DFT results

1. trisilylamine adsorbed on bare Ru(0001), coverage 0.99 per nm², reacted: split into Si3NH6 (on Ru) and 3 × H (on Ru), 3 Si-H bonds opened: r²SCAN+rVV10 d_min(Si_ads-Ru_surf) 2.35 angstrom, d_min(N_ads-Ru_surf) 2.20 angstrom, d_min(H_ads-Ru_surf) 1.71 angstrom
2. 2H-molybdenum diselenide, silicon interstitial (Si_i): hybrid DFT (HSE06) shortest Si–Mo bond length, q = 0 2.25 angstrom, shortest Si–Se bond length, q = -2 2.09 angstrom
3. surface decomposition of AlI2* to AlI* + I* on the Al termination of θ-CuAl2(001): harmonic transition-state theory on optB88-vdW//rev-vdW-DF2 (remark: the same calculation in rev-vdW-DF2 missed its lab check on barriers) log10 of the forward rate constant in s⁻¹ at 200 °C 9.1, log10 of the forward rate constant in s⁻¹ at 300 °C 9.7, log10 of the forward rate constant in s⁻¹ at 400 °C 10.2, log10 of the reverse rate coefficient in s⁻¹ per surface site at 300 °C, for unit coverages of the reacting species 11.9
4. aluminum–rubidium neutral-atom pair in isolation, lowest-energy state found, with respect to the isolated atoms: scalar-relativistic CCSD(T) (remark: not checked against measurements) energy relative to the separated atoms at R = 2 Å 3.819 eV, energy relative to the separated atoms at R = 2.2 Å 2.046 eV, energy relative to the separated atoms at R = 2.4 Å 0.994 eV, energy relative to the separated atoms at R = 2.6 Å 0.382 eV, energy relative to the separated atoms at R = 2.8 Å 0.060 eV
5. O3 on clean Ir(111), non-dissociative adsorption, θ = 0.98 nm⁻²: r²SCAN+rVV10 (remark: at best metastable, as a reacted form is lower in r2SCAN+rVV10) net Bader charge of the adsorbate -0.89 e, ΔΦ_ads 0.27 eV
6. otherwise bare InP(110) slab with adsorbed GaMe3, coverage 0.68 per nm², reacted: split into GaC2H6 (on P) and CH3 (on In), 1 Ga-C bond opened: ωB97M-V//r²SCAN+rVV10 (remark: the same calculation in r2SCAN+rVV10 missed its lab check; other products may be lower) reactive adsorption energy E_ads vs. gas-phase adsorbate (more negative = stronger binding) -1.44 eV
7. amorphous In-Ga-Zn oxide (In:Ga:Zn = 1:1:2), O atom (bonded to 1 In, 1 Ga and 1 Zn; 3.44 Å from the defect) at interstitial H (charge +1; as a hydroxyl; nearest metals Ga at 2.4 Å, Ga at 2.6 Å, In at 2.8 Å, Zn at 3.1 Å and In at 3.3 Å): DFT (r2SCAN) (remark: not checked against measurements; a learned potential made the glass; without the cell's charged background, about 0.2 eV higher per unit of positive charge; with the core hole its sign may differ) O 1s XPS binding energy shift (initial-state approximation) referenced to the mean of all O sites in the defect-free film -0.11 eV, ΔE_B(O 1s, initial state) with respect to the same site in the defect-free cell 0.06 eV
8. interstitial O at the metastable form of the coincidence interface of tetragonal MoSi2(110) with O-terminated α-quartz SiO2(0001), A = 1.59 nm² per solute, coincidence lattice of 9:7 surface meshes, azimuthal rotation 19°, SiO2 strained by 4.4% and 4%: RPBE (remark: not checked against measurements; an idealized interface, with no sites tried inside the SiO2; the partner has distorted; the clean interface may be only metastable) E_seg at the most stable site, relative to a bulk MoSi2 interstitial site (negative = bound) -5.00 eV